Calculations on Tl3PaU2Te6 (C2/m) with r2SCAN+rVV10 yield an electronic density of states at the Fermi level N(E_F) of 0.26 per eV per atom.
With DFT-r2SCAN, we obtain for Y2ScIn (P2_1/m, no. 11) an electronic density of states at the Fermi level N(E_F) of 0.65 per eV per atom.
With DFT-r2SCAN, we obtain for SrAg6Sn6 (Immm, no. 71) an electronic density of states at the Fermi level N(E_F) of 0.31 per eV per atom.
With DFT-r2SCAN, we obtain for CrCo2Ni5 (Pbam, no. 55) an electronic density of states at the Fermi level N(E_F) of 1.10 per eV per atom.
Calculations on BaLaNi2Ge4 (Amm2, no. 38) with DFT-r2SCAN yield an electronic density of states at the Fermi level N(E_F) of 0.47 per eV per atom.
With DFT-r2SCAN, we obtain for La2AuAl7 (P4mm, no. 99) an electronic density of states at the Fermi level N(E_F) of 0.24 per eV per atom.
With DFT-r2SCAN, we obtain for Y3Zn3Ge (Imm2, no. 44) an electronic density of states at the Fermi level N(E_F) of 0.63 per eV per atom.
Calculations on Ca6Ag5Au (Cmmm) with DFT-r2SCAN yield an electronic density of states at the Fermi level N(E_F) of 0.80 per eV per atom.
Calculations on Ba4GeI3 (P2/c, no. 13) with r2SCAN+rVV10 yield an electronic density of states at the Fermi level N(E_F) of 0.35 per eV per atom.
With DFT-r2SCAN, we obtain for CaY5 (P-62m, no. 189) an electronic density of states at the Fermi level N(E_F) of 0.67 per eV per atom.
Calculations on Zr2Ta3Ru (P6_3/mmc, no. 194) with DFT-r2SCAN yield an electronic density of states at the Fermi level N(E_F) of 0.49 per eV per atom.
With DFT-r2SCAN, we obtain for Ag3Sn4 (C2/m) an electronic density of states at the Fermi level N(E_F) of 0.41 per eV per atom.